We ran transition-state theory on PBEsol with r2SCAN+rVV10's prefactor on an isolated Bi adatom at a close-packed step edge of Pt(100) (remark: the same calculation in r2SCAN+rVV10 missed its lab check on barriers; the prefactor is assumed, and may be tenfold off) and found that its rate per path of descending the step by exchange (25 °C) is 1.3e-13 s⁻¹, its rate per path of descending the step by exchange (100 °C) is 1.4e-08 s⁻¹, its rate per path of descending the step by exchange (250 °C) is 0.0083 s⁻¹ and its rate per path of descending the step by exchange (400 °C) is 13 s⁻¹.
We ran transition-state theory on RPBE with PBEsol's prefactor on the isolated Pd adatom on Hf(0001) at an A step (square microfacet) (remark: the same calculation in r2SCAN+rVV10 missed its lab check on barriers; the slab's magnetism may be an artefact; the prefactor is assumed, and may be tenfold off) and found that its rate per path of descending the step by exchange (25 °C) is 2.7e-07 s⁻¹, its rate per path of descending the step by exchange (100 °C) is 0.0017 s⁻¹, its rate per path of descending the step by exchange (250 °C) is 38 s⁻¹ and its rate per path of descending the step by exchange (400 °C) is 9700 s⁻¹.
When the isolated Au adatom on Mg(0001) at an A step (square microfacet) is calculated with transition-state theory on r2SCAN+rVV10 (remark: this method missed its lab check on barriers; the adatom is metastable, as it's lower once it enters or rearranges the surface; the prefactor is assumed, and may be tenfold off; only a scale, as the barrier is under 3 kT), the rate per path of descending the step by exchange (25 °C) is 5.4e+11 s⁻¹, the rate per path of descending the step by exchange (100 °C) is 5.9e+11 s⁻¹, the rate per path of descending the step by exchange (250 °C) is 6.5e+11 s⁻¹ and the rate per path of descending the step by exchange (400 °C) is 6.9e+11 s⁻¹.
When an adsorbed Pd monomer at a type-B step (triangular microfacet) on Al(111) is calculated with transition-state theory on r2SCAN+rVV10 (remark: this method missed its lab check on barriers; the adatom is metastable, as it's lower once it enters or rearranges the surface; the prefactor is assumed, and may be tenfold off; only a scale, as the barrier is under 3 kT), the rate per path of descending the step by exchange (25 °C) is 1.8e+11 s⁻¹, the rate per path of descending the step by exchange (100 °C) is 2.8e+11 s⁻¹, the rate per path of descending the step by exchange (250 °C) is 4.8e+11 s⁻¹ and the rate per path of descending the step by exchange (400 °C) is 6.5e+11 s⁻¹.
We ran transition-state theory on RPBE with r2SCAN+rVV10's prefactor on an isolated Pt adatom at a close-packed step edge of Ir(100) (remark: the same calculation in r2SCAN+rVV10 missed its lab check on barriers; the prefactor is assumed, and may be tenfold off) and found that its rate per path of descending the step by exchange (25 °C) is 7.8e-15 s⁻¹, its rate per path of descending the step by exchange (100 °C) is 1.6e-09 s⁻¹, its rate per path of descending the step by exchange (250 °C) is 0.0018 s⁻¹ and its rate per path of descending the step by exchange (400 °C) is 4.0 s⁻¹.
We ran transition-state theory on RPBE with r2SCAN+rVV10's prefactor on an isolated Ir adatom at a close-packed step edge of Ag(100) (remark: the same calculation in r2SCAN+rVV10 missed its lab check on barriers; the adatom is metastable, as it's lower once it enters or rearranges the surface; the prefactor is assumed, and may be tenfold off) and found that its rate per path of descending the step by exchange (25 °C) is 4.7e+08 s⁻¹, its rate per path of descending the step by exchange (100 °C) is 2.8e+09 s⁻¹, its rate per path of descending the step by exchange (250 °C) is 2.2e+10 s⁻¹ and its rate per path of descending the step by exchange (400 °C) is 6.7e+10 s⁻¹.